Calculated properties

the TiSi₂ thermal ALD recipe (first pulse: Ti(C₆H₆)₂, second pulse: SiH₄, third pulse: H₂, substrate: Si-terminated C54-TiSi₂(111)) (doses: 10 Pa for 2 s then 100 Pa for 10 s then 100 Pa for 10 s, with 5 s purges) was studied in a mean-field microkinetic model on rev-vdW-DF2 (worse than guessing on published processes) (remark: this model missed its lab check; the model has no sink for the precursor's carbon, so any that stays limits growth; saturation is unsure, as dense layers rebuild the surface; no growth of TiSi2, with solid SiC favoured; that may be false, as this functional puts deposition too far uphill; not yet steady), where its net areal density of Si atoms added per cycle at 200 °C equals 0.014 atoms/nm², its net areal density of Ti atoms added per cycle at 200 °C equals 0.0071 atoms/nm², its net areal density of Si atoms added per cycle at 300 °C equals 0.071 atoms/nm² and its net areal density of Ti atoms added per cycle at 300 °C equals 0.035 atoms/nm².

Within a mean-field microkinetic model on RPBE//rev-vdW-DF2 (worse than guessing on published processes), the WSi₂ film grown by thermal ALD from sequential W(CH₃)₆ and Si₃H₈ exposures, in that order, on Si-terminated tetragonal-phase WSi₂(112) (doses: 10 Pa for 2 s then 100 Pa for 10 s, with 5 s purges) (remark: this model missed its lab check; growth from the precursor alone may be false; the model has no sink for the precursor's carbon, so any that stays limits growth; saturation is unsure, as dense layers rebuild the surface; no growth of WSi2, with solid C favoured; that may be false, as this functional puts deposition too far uphill; not yet steady) is found to have a net areal density of Si atoms added per cycle at 400 °C of 0.0076 atoms/nm² and a net areal density of W atoms added per cycle at 400 °C of 0.00 atoms/nm².

Within a mean-field microkinetic model on rev-vdW-DF2 (worse than guessing on published processes), thermal ALD, film: TaSi₂, starting surface: TaSi₂(10-12), Si-terminated, pulse sequence: Ta(CH₃)₃Cl₂, SiH₄ (doses: 10 Pa for 2 s then 100 Pa for 10 s, with 5 s purges) (remark: this model missed its lab check; the model has no sink for the precursor's carbon, so any that stays limits growth; saturation is unsure, as dense layers rebuild the surface; no growth of TaSi2, with solid SiC favoured; that may be false, as this functional puts deposition too far uphill) is found to have a net areal density of Si atoms added per cycle at 300 °C of 0.00 atoms/nm² and a net areal density of Ta atoms added per cycle at 300 °C of 0.00 atoms/nm².

thermal ALD of TiSi with TiI₄ precursor followed by Si₃H₈ co-reactant on TiSi(210) (Si termination, cell with b < c < a) (doses: 10 Pa for 2 s then 100 Pa for 10 s, with 5 s purges) was studied in a mean-field microkinetic model on r2SCAN+rVV10//rev-vdW-DF2 (worse than guessing on published processes) (remark: this model missed its lab check; some by-products' volatility is assumed; no growth of TiSi; that may be false, as this functional puts deposition too far uphill), where its net areal density of Si atoms added per cycle at 400 °C equals 0.00 atoms/nm² and its net areal density of Ti atoms added per cycle at 400 °C equals 0.00 atoms/nm².